Simulation summary

Within B2GP-PLYP-D3(BJ)//ωB97X-D3(BJ), the gas-phase dissociative electron attachment e⁻ + AlMe2(OAc) → AlMe2 + OAc⁻ (remark: not checked against measurements) is found to have a thermochemical threshold energy at 0 K of 2.80 eV.

Within ωB97M-V//ωB97X-D3(BJ), the gas-phase dissociative electron attachment e⁻ + GeH3Me → GeH3 + CH3⁻ (remark: not checked against measurements) is found to have a thermochemical threshold energy at 0 K of 3.25 eV.

Within PBE0-D3(BJ)//ωB97X-D3(BJ), the gas-phase DEA reaction PO2Cl + e⁻ → POCl⁻ + O (remark: not checked against measurements) is found to have a thermochemical threshold energy at 0 K of 3.38 eV.

Within r²SCAN-D4//ωB97X-D3(BJ), the gas-phase dissociative electron attachment e⁻ + TaCl4(OEt) → TaCl3(OEt)⁻ + Cl (remark: not checked against measurements) is found to have a thermochemical threshold energy at 0 K of 2.62 eV.

the gas-phase dissociative electron attachment e⁻ + MgCp(NCO) → MgCp⁻ + NCO was studied in r²SCAN-D4//ωB97X-D3(BJ) (remark: not checked against measurements), where its thermochemical threshold energy at 0 K equals 3.96 eV.

the gas-phase dissociative electron attachment e⁻ + GaMe(NCO) → Ga(NCO)⁻ + CH3 was studied in B2GP-PLYP-D3(BJ)//ωB97X-D3(BJ) (remark: not checked against measurements), where its thermochemical threshold energy at 0 K equals 0.59 eV.

the gas-phase ion-pair formation e⁻ + MoOCl(NEtMe) → MoO(NEtMe)⁺ + Cl⁻ + e⁻ was studied in PBE0-D3(BJ)//ωB97X-D3(BJ) (remark: not checked against measurements; a ground state's spin is unsure), where its thermochemical threshold energy at 0 K equals 8.01 eV.

Within B2GP-PLYP-D3(BJ)//ωB97X-D3(BJ), the gas-phase dissociative ionization e⁻ + ReMe4 → ReMe3 + CH3⁺ + 2 e⁻ (remark: not checked against measurements) is found to have a thermochemical threshold energy at 0 K of 12.49 eV.

CO2⁻ formation through loss of neutral CH3 in DEA to gaseous OAc (parent molecule: the neutral radical of the acetato ligand) was studied in B2GP-PLYP-D3(BJ)//ωB97X-D3(BJ) (remark: not checked against measurements), where its thermochemical threshold energy at 0 K equals -0.13 eV.

Within ωB97M-V//ωB97X-D3(BJ), the gas-phase ion-pair formation e⁻ + MoCl4(NEt2) → MoCl3(NEt2)⁺ + Cl⁻ + e⁻ (remark: not checked against measurements) is found to have a thermochemical threshold energy at 0 K of 6.17 eV.

the gas-phase dissociative electron attachment e⁻ + FeCp(CO) → Fe(CO)⁻ + Cp was studied in ωB97M-V//ωB97X-D3(BJ) (remark: not checked against measurements; spin-contaminated), where its thermochemical threshold energy at 0 K equals 3.15 eV.

Within PBE0-D3(BJ)//ωB97X-D3(BJ), the gas-phase ion-pair dissociation e⁻ + SnHI3 → SnI3⁺ + H⁻ + e⁻ (remark: not checked against measurements) is found to have a thermochemical threshold energy at 0 K of 9.65 eV.

Within B2GP-PLYP-D3(BJ)//ωB97X-D3(BJ), the SnClI2 + I⁻ channel of DEA to gaseous SnClI3 (remark: not checked against measurements) is found to have a thermochemical threshold energy at 0 K of -0.58 eV.

Within r²SCAN-D4//ωB97X-D3(BJ), the gas-phase dissociative ionization e⁻ + GaMe(NiPr2) → GaMe + NiPr2⁺ (rearranged) + 2 e⁻ (remark: not checked against measurements) is found to have a thermochemical threshold energy at 0 K of 6.76 eV.

the HfCl4⁺ + H2O + 2e⁻ channel in electron ionization of gas-phase HfCl4(OH2) was studied in B2GP-PLYP-D3(BJ)//ωB97X-D3(BJ) (remark: not checked against measurements), where its thermochemical threshold energy at 0 K equals 12.05 eV.

Within CCSD(T)//ωB97X-D3(BJ), electron ionization of gaseous Si(CF3)Cl3 with neutral loss of SiCl3 to leave CF3⁺ and 2 free electrons (remark: not checked against measurements) is found to have a thermochemical threshold energy at 0 K of 12.71 eV.